{"formula": "GeO2", "sg": "C2/c", "case": "+0.5% biaxial strain in the (001) plane", "xc": "GGA-PBEsol", "maximum distance from O to its first-shell neighbors [Å]": 1.758, "out-of-plane strain normal to (001) [%]": -0.147}